{"formula": "Ge(100)-(2×1), with one H on each dimer atom", "case": "reaction Ge-H* + RuO4 → Ge-(RuO4·H)*, 1.28 nm² cell, gas at 10 Pa", "xc": "transition-state theory on HSE06-D3(BJ)//r2SCAN+rVV10", "remark": "r2SCAN+rVV10 missed its lab check on sticking probabilities; a lower path may exist; an electron probably moves on adsorption; its electronic state is in doubt; the path was followed in a higher electronic state", "base-10 logarithm of the per-site net rate in s⁻¹ at 150 °C, assuming no competing reactions": 4.3, "base-10 logarithm of the per-site net rate in s⁻¹ at 250 °C, assuming no competing reactions": 4.2, "base-10 logarithm of the per-site net rate in s⁻¹ at 350 °C, assuming no competing reactions": 4.1, "base-10 logarithm of the per-site net rate in s⁻¹ at 450 °C, assuming no competing reactions": 3.9}
{"formula": "clean Mo(110) surface", "case": "reaction MoF6 → MoF4* + F* + F* at a full inhibitor layer of butanethiol (bound by BuSH → C4H9S* + ½ H2; 5.9 per nm²), 1.54 nm² cell, gas at 10 Pa", "xc": "transition-state theory on optB88-vdW//r2SCAN+rVV10", "remark": "not checked against measurements; each molecule is taken to wait as the bound ion; from a constrained structure, not a true saddle; the adsorbed precursor is ionized, so this holds only at about one per cell; the inhibitors move aside, over an unknown barrier; the product can fall back, so it assumes a further step that takes 1 s; the top may be a constrained point on the way into the layer; with estimated vibrations", "base-10 logarithm of the per-site net rate in s⁻¹ at 250 °C, assuming no competing reactions": -4.5, "base-10 logarithm of the per-site net rate in s⁻¹ at 400 °C, assuming no competing reactions": -4.3, "base-10 logarithm of the per-site net rate in s⁻¹ at 550 °C, assuming no competing reactions": -5.7}
{"formula": "clean W(110) surface", "case": "reaction HfCp2Cl2 → C10H9Cl2Hf* + H* (by C-H scission; HfCp2Cl2 = dichlorobis(cyclopentadienyl)hafnium) at a full inhibitor layer of aniline (bound by aniline → C6H6N* + ½ H2; 2.7 per nm²), 1.48 nm² cell, gas at 10 Pa", "xc": "transition-state theory on r2SCAN+rVV10", "remark": "not checked against measurements; assumes that the H is carried off; with estimated vibrations", "base-10 logarithm of the per-site net rate in s⁻¹ at 150 °C, assuming no competing reactions": -9.2, "base-10 logarithm of the per-site net rate in s⁻¹ at 250 °C, assuming no competing reactions": -7.8, "base-10 logarithm of the per-site net rate in s⁻¹ at 350 °C, assuming no competing reactions": -6.8}
{"formula": "amorphous Si3N4 with F and NH surface densities of 4.3 and 4.3 nm⁻², respectively", "case": "reaction N-H* + RuCp2 → N-Ru(C5H5)* + CpH (RuCp2 = bis(cyclopentadienyl)ruthenium), 1.16 nm² cell, gas at 10 Pa", "xc": "transition-state theory on HSE06-D3(BJ)//r2SCAN+rVV10", "remark": "r2SCAN+rVV10 missed its lab check on sticking probabilities; a higher saddle may lie on the way; its edge-sharing tetrahedra may be unusually reactive; one patch of a glass that a learned potential made; the product can fall back, so it assumes a further step that takes 1 s; the slab has a lower form", "base-10 logarithm of the per-site net rate in s⁻¹ at 150 °C, assuming no competing reactions": -24.1, "base-10 logarithm of the per-site net rate in s⁻¹ at 250 °C, assuming no competing reactions": -18.6, "base-10 logarithm of the per-site net rate in s⁻¹ at 350 °C, assuming no competing reactions": -15.0, "base-10 logarithm of the per-site net rate in s⁻¹ at 450 °C, assuming no competing reactions": -12.6}